Simulation summary

intermetallic ZrPt [#63] (r²SCAN meta-GGA geometry, axes labelled b, c, a from longest to shortest) was studied in LAK (remark: the lattice has imaginary phonons at 295 K in one or more functionals), where its ballistic conductance per unit area across the (111) plane equals 0.463 ×10¹⁵ S/m².

Within scalar-relativistic r2SCAN, a free pair of neutral yttrium and ruthenium atoms (positive sign corresponds to δ+ on Ru, lowest electronic state obtained) is found to have a μ at 1.3 Å separation of -3.72 D, a μ at 1.4 Å separation of -3.58 D, a μ at 1.5 Å separation of -3.22 D, a μ at 1.6 Å separation of -2.80 D, a μ at 1.8 Å separation of -2.20 D and a μ at 2 Å separation of -2.32 D.

A surface Ir atom (bonded to 9 Ir, and to Br of the adsorbate; 0.1 Å above the adsorbate-free surface's top heavy atom) beside intact adsorbed HBr on bare Ir(111) (coverage 0.98 per nm²) was studied in r2SCAN+rVV10 (remark: at best metastable, as a reacted form is lower), where its smallest bond length d(Ir–Ir) equals 2.71 Å, its largest bonded Ir–Ir distance equals 2.74 Å and its Ir(surface)-Br(adsorbate) bond distance equals 2.65 Å.

Within r2SCAN meta-GGA, the (0001) facet of tungsten carbide [#187] (WC-type structure, 17.0 Å slab, with a stepped cut in a cell of 5.82 × 5.82 Å at 60°, on one of the slab's two faces, for the W atom 1.33 Å below the outermost atom) is found to have a QTAIM atomic charge of 1.08 e and a d<sub>min</sub>(W-C) of 2.125 Å.

gaseous ReOCl2⁻ (singlet, anion of: dichlorooxorhenium) was studied in B2GP-PLYP-D3(BJ)//ωB97X-D3(BJ), where its ΔE<sub>elec</sub>(triplet − singlet) equals 0.28 eV.

As_Si at the (211) twin boundary in C11b WSi<sub>2</sub> (solute coverage of one atom per 0.85 nm²) was studied in RPBE (remark: not checked against measurements), where its ΔE<sub>seg</sub> for the lowest-energy segregation site, bulk WSi<sub>2</sub> substitutional reference (negative = attractive) equals -0.71 eV.

the reaction SiH* → H* + Si* on Mo(111) was studied in optB88-vdW//rev-vdW-DF2 (remark: the same calculation in rev-vdW-DF2 missed its lab check), where its activation energy from the adsorbed reactant equals 0.16 eV.

Within r2SCAN+rVV10, a Cl atom (in Cl2HMoO2; bonded to Mo; one of 2 alike) of reacted MoO2Cl2 (turned into Cl2HMoO2 (with H from the slab, on Si)) on hydrogen-terminated silicon (110) with one hydrogen atom on each outermost silicon atom (surface concentration Γ = 0.80 nm⁻²) (remark: other products may be lower) is found to have a bond length d(Cl-Mo) of 2.29 Å and a vertical offset Δz from the highest non-H atom of the pre-adsorption surface of 5.1 Å.

Within r2SCAN ΔSCF on r2SCAN+rVV10 geometries, a surface Si atom (bonded to 4 N; 3.0 Å below the surface's top heavy atom; one of 7 alike) of amorphous Si3N4 with 4.3 F and 4.3 NH per nm² (remark: its lab check passed, but had no case like this; one small patch, and a learned potential made the glass; the surface is metastable, as it has a lower form) is found to have a Si 2p3/2 CEBE (vs. vacuum, calibrated to one measured line) of 107.02 eV.

Within r2SCAN+rVV10, a 6-atom Co cluster on TiN(111), with a full layer of O in the places of the next N (lowest form found, unreacted with the surface) (remark: this method missed its lab check; rests on an intact structure that is metastable against reacting with the surface; an idealized termination) is found to have a binding energy relative to separate adsorbed clusters of 3 and 3 atoms (positive if bound) of 2.00 eV.

An O atom (bonded to 3 In and 1 Zn; 3.71 Å from the defect) at interstitial H (charge -1; as H on metal; nearest metals In at 1.8 Å, In at 2.1 Å, Zn at 2.9 Å, In at 3.4 Å and In at 3.5 Å) in low-density amorphous structure of InGaZnO<sub>4</sub> at 5.53 grams per cubic centimetre was studied in LAK on r2SCAN geometries (remark: such values missed their lab check; a learned potential made the glass; usually not the lowest form at this charge), where its ¹⁷O quadrupole coupling C_Q (eQV_zz/h) equals 2.56 MHz.

Within ωB97M-V//ωB97X-D3(BJ), the gas-phase silylation Pt(MeCp)(CH3)3 + SiH4 → Pt(MeCp)(SiH3)(CH3)2 + CH4 (remark: not checked against measurements) is found to have a ΔH<sub>rxn</sub> at 298 K of -124.3 kJ/mol, a Gibbs free energy of the products relative to the reactants at 100 °C and 1 bar of -119.6 kJ/mol, a Gibbs free energy of the products relative to the reactants at 200 °C and 1 bar of -118.4 kJ/mol, a Gibbs free energy of the products relative to the reactants at 300 °C and 1 bar of -117.2 kJ/mol and a Gibbs free energy of the products relative to the reactants at 400 °C and 1 bar of -115.9 kJ/mol.

Within r2SCAN+rVV10//rev-vdW-DF2, SiF<sub>3</sub>I* → SiF<sub>3</sub>* + I* on the Mo/Si-terminated (110) surface of tetragonal MoSi<sub>2</sub> (remark: the same calculation in rev-vdW-DF2 missed its lab check; DFT didn't follow the whole path) is found to have an activation energy from the adsorbed reactant of 0.18 eV and an E<sub>TS</sub> relative to the gas-phase reactant of -0.65 eV.

Co grown pseudomorphically on Ti(0001) was studied in r2SCAN+rVV10, where its lattice misfit of the film to the substrate, relative to the film's own hcp (0001) (positive = film under tensile strain) equals 18.8 %.

wurtzite AlN with 33.3% In on the cation sublattice ((0001) film, in-plane biaxial strain +1%, a single quasi-random Al<sub>32</sub>In<sub>16</sub>N<sub>48</sub> configuration) was studied in r2SCAN meta-GGA (remark: not checked against measurements), where its cell length a equals 3.280 Å and its c-axis lattice constant equals 5.202 Å.

Within GGA-PBEsol, tetragonal Mo2B [I4/mcm] (r2SCAN structure) (remark: the lattice has imaginary phonons at 295 K in one or more functionals) is found to have a resistivity–mean free path product for transport along a, constant-λ approximation of 8.08 ×10⁻¹⁶ Ω m², a ρλ along the c axis at constant λ of 6.28 ×10⁻¹⁶ Ω m² and a resistivity-mean free path product ρλ in the constant-λ approximation (from the orientationally averaged conductivity) of 7.37 ×10⁻¹⁶ Ω m².

Within HSE06-D3(BJ)//r2SCAN+rVV10, the reaction HfCpCl3 → Hf(C5H5)Cl2* + Cl* (HfCpCl3 = trichloro(cyclopentadienyl)hafnium) on a-Ta<sub>2</sub>O<sub>5</sub> slab with 4.7 surface OH per nm² (1.27 nm² periodic slab model) (remark: r2SCAN+rVV10 missed its lab check on barriers; one patch of a glass that a learned potential made; the saddle may be that of another motion; the slab has a lower form) is found to have a transition-state energy referenced to the reactants at infinite separation of -1.31 eV.

gaseous Ru(OMe) (name: methoxoruthenium) was studied in PBE0-D3(BJ)//ωB97X-D3(BJ) (remark: not checked against measurements; a ground state's spin is unsure), where its electron affinity (adiabatic) equals 0.88 eV and its first VDE of the corresponding monoanion equals 1.01 eV.

Within LC-ωPBE-D3(BJ)/SMD//B3LYP-D4 with no outer waters, the aqueous equilibrium [Ge(OH)5]⁻ + C6H8O7 ⇌ [Ge(C6H5O7)(OH)2(H2O)]⁻ + 2 H2O (ligand, in any protonation state: citrate) (remark: not checked against measurements, and ωB97M-V/SMD's mean absolute error on binding constants is 8.1 log units) is found to have a logarithmic equilibrium constant log K at 25 °C of 13.7.

Within B2GP-PLYP-D3(BJ)//ωB97X-D3(BJ), gaseous MoHF3 (name: trifluorohydridomolybdenum) (remark: the singlet is spin-contaminated, so the true gap is probably about twice this) is found to have a ΔE<sub>elec</sub>(singlet − triplet) of 0.43 eV.

Within PBE0-D3(BJ)//ωB97X-D3(BJ), the gas-phase DI channel e⁻ + AsOCl<sub>2</sub> → 2e⁻ + AsCl<sub>2</sub>⁺ + O (remark: not checked against measurements) is found to have a thermodynamic threshold energy at 0 K of 11.91 eV.

the reaction SiCl* → Cl* + Si* on Si/Ti-terminated C54-TiSi2(131) (axes a < b < c) was studied in RPBE//rev-vdW-DF2 (remark: not checked against measurements), where its reaction energy E<sub>rxn</sub>, non-interacting separate adsorbates equals -0.91 eV.

a slab model of the orthorhombic Pca21 HfO<sub>2</sub> (011) surface (free-standing, 16 cation layers) (polar axis [001], no adsorbates, faces labeled by the initial (as-cut) polarization direction) was studied in PBEsol on r2SCAN+rVV10 geometries (remark: not checked against measurements; the film left that phase as it relaxed, and what it became depends on the search; the phase may yet survive in DFT; a lower form may have been missed), where its surface excess energy per unit area relative to the parent crystal, averaged over both sides equals 1.599 J m⁻², its total energy relative to the bulk m-phase (P21/c) equals 291.7 meV per cation and its vacuum level on the side the polarization points toward minus that on the opposite side equals 0.00 eV.

Within RPBE at r2SCAN's lattice, a pair made of a Si vacancy defect and a C-on-Si antisite defect in 4H-silicon carbide (4H polytype, charge -1, Cs symmetry, local vibrational mode: the 3rd highest of 3, mostly of atoms other than the defect's C, in a phonon gap) (remark: its lab check passed, but had no case like this; the ground state's spin is unsure) is found to have a ν<sub>harm</sub> of 661 cm⁻¹.

Within HSE06 hybrid DFT, substitutional Zn on the Si site in α-quartz silicon dioxide [#154] (μ<sub>tot</sub>(q = -1) = 1 μB, μ<sub>tot</sub>(q = -2) = 0 μB) (remark: such values missed their lab check) is found to have an E<sub>rel</sub> (q = -1, from the q = -2 geometry) of 0.82 eV, a S<sub>HR</sub> in charge state -1, from the geometry of charge state -2 of 21, a ħΩ (charge -1, -1/-2 configuration coordinate) of 26 meV, an E<sub>rel</sub> (q = -2, from the q = -1 geometry) of 0.86 eV, a S<sub>HR</sub> in charge state -2, from the geometry of charge state -1 of 22 and a ħΩ (charge -2, -1/-2 configuration coordinate) of 27 meV.

Within RPBE//rev-vdW-DF2, the surface reaction SiCl<sub>3</sub>OC(CH<sub>3</sub>)(CHC(CH<sub>3</sub>)(O))(ads) → acac(ads) + SiCl<sub>3</sub>(ads) on CsCl-type RuSi(110) with Ru/Si termination (acac: acetylacetonate) (remark: not checked against measurements; a lower, chelated state may have been missed) is found to have a reaction energy E<sub>rxn</sub>, non-interacting separate adsorbates of -0.70 eV.

Within r2SCAN meta-GGA, an O atom (bonded to 2 Ga and 1 Zn; 2.26 Å from the defect) at interstitial H (charge +1; as a hydroxyl; nearest metals Zn at 2.4 Å, In at 2.5 Å, Ga at 2.6 Å, Ga at 2.9 Å and In at 2.9 Å) in a-InGaZnO (In:Ga:Zn = 3:1:2) (remark: not checked against measurements; a learned potential made the glass; includes a lasting rearrangement of the glass; without the cell's charged background, about 0.2 eV higher per unit of positive charge; with the core hole its sign may differ) is found to have an initial-state O 1s core-level binding energy shift relative to the O average in the defect-free film of -0.03 eV and a defect-induced initial-state shift in the O 1s binding energy of the same atom of -0.15 eV.

the reaction SiHI3* → SiI3* + H* on Si-terminated NiSi2(111) was studied in RPBE//rev-vdW-DF2 (remark: the reactant is unbound in this method, so this means little), where its activation energy from the adsorbed reactant equals 0.34 eV.

Si on C's site next to interstitial H in C [Fd-3m] (charge -1, atom: Si with 1 H at 1.39 Å and 4 C at 1.74 to 1.78 Å, part of the defect) was studied in HSE06 ΔSCF on r2SCAN geometries (remark: such values missed their lab check; the frozen core may make Si's shifts 10 to 20% too large), where its Si 2p binding energy minus that of silicon substituting for carbon in charge state 0 equals -2.26 eV.

the aqueous conversion of [WO2(C2H4NO2)(OH)2]⁻ (distorted octahedral, singlet, ligand bound by 1 amine N and 1 carboxyl O) to [WO3(C2H4NO2)]⁻ (trigonal bipyramidal, singlet, ligand bound by 1 amine N and 1 carboxyl O) (balanced by liquid water; ligand, in any protonation state: glycinate) was studied in r2SCAN-D4/SMD//B3LYP-D4 with no outer waters (remark: not checked against measurements), where its standard Gibbs energy difference (products − reactants) at 25 °C equals 17.5 kJ/mol.

Within HSE06 hybrid DFT, GaN (wurtzite), Ca content 12.5% and Ti content 12.5% of cation sites (fully relaxed Ga<sub>36</sub>Ca<sub>6</sub>Ti<sub>6</sub>N<sub>48</sub> supercell, one special quasi-random structure) (remark: this method missed its lab check) is found to have a calculated E<sub>gap</sub> (counting any defect levels) of 2.63 eV.

gaseous GaMe(hfac) (name: (hexafluoroacetylacetonato)(methyl)gallium) was studied in ωB97X-D3(BJ), where its Hirshfeld atomic charge of Ga equals 0.70 e, its q<sub>Hirshfeld</sub>(CH₃) equals -0.03 e, its Hirshfeld charge on the hexafluoroacetylacetonato ligand equals -0.66 e, its Hirshfeld atomic spin population of gallium equals 0.01, its sum of Hirshfeld atomic spin populations over the methyl ligand equals 0.00 and its Hirshfeld spin population on the hexafluoroacetylacetonato ligand equals 0.99.